compound; space group; functional; result
tetragonal Cl5 Cs2 F1 Re1; I4mm; r2SCAN+rVV10; "quadrupole coupling size (Re) 407 MHz; highest NQR line (Re) 122 MHz; field gradient Vzz (F) 11.3 ×10²¹ V/m²; field gradient's asymmetry (F) 0.00"
monoclinic Ba2 O7 Ta2; C2/m; DFT-r2SCAN; "nearest neighbours (Ta–O) 1.83 Å; nearest neighbours (Ba–O) 2.67 Å"
monoclinic Ag1 Cs1 P1 S3; C2/m; r2SCAN+rVV10; "hole mass (along b) 0.92 m_e; hole mass (at 2° from [10−1]) 1.9 m_e; hole mass (at 25° from [101]) 8.8 m_e"
hexagonal Ga5 Sn1 Sr5; P-6m2; DFT-r2SCAN; bulk modulus 40 GPa
orthorhombic Al2 La1 Zn10; Fmmm; DFT-r2SCAN; "nearest neighbours (Zn–Zn) 2.53 Å; nearest neighbours (Zn–Al) 2.62 Å; nearest neighbours (La–Zn) 3.18 Å"
tetragonal Cl1 Er1 O4 Sb2; P4/mmm; DFT-r2SCAN; formation energy -2.24 eV per atom
rocksalt table salt; -; DFT-r2SCAN; "mean Bader charge (Na) 0.88 e; mean Bader charge (Cl) -0.88 e"
MnTiF6·6H2O; R-3; r2SCAN+U+rVV10; "electrons per atom (filled shells, H 1s) 0.3; band centre from the valence band top (filled shells, H 1s) -8.35 eV; electrons per atom (filled shells, F 2p) 5.6; band centre from the valence band top (filled shells, F 2p) -4.85 eV"